Within TM, SrCa2Tl2As4 in C2/m (remark: doubtful: it includes the strain energy of another functional's geometry) is found to have an E_f of -0.6 eV/atom.